Calculated properties

compound, symmetry, method, remark, result
Ge4SSeTe2, C2/m, PBE, doubtful: the gap is so narrow that the bands may be inverted, hole conductivity effective mass (directional harmonic mean) 0.043 m_e
magnesium hafnate (MgHfO3), P4mm, SCAN, -, me* 0.42 m_e